r²SCAN with a full core hole run on amorphous InGaZnO4 (cooled at 3 K/ps), O atom (neighbours Ga at 1.83 Å (which has 4 O), Ga at 1.87 Å (5 O), In at 2.22 Å (5 O); 3.32 Å from the defect) at an O vacancy (charge 0; the missing O was bonded to 2 In and 1 Zn; nearest metals In at 1.8 Å, In at 1.9 Å, Zn at 2.0 Å, Ga at 3.0 Å and Zn at 3.4 Å) (remark: such values missed their lab check; a learned potential made the glass) finished: O K-edge onset energy relative to that of the same atom in the defect-free cell = -0.72 eV, shift in the center of gravity of the O K-edge absorption relative to the same atom without the defect = 0.19 eV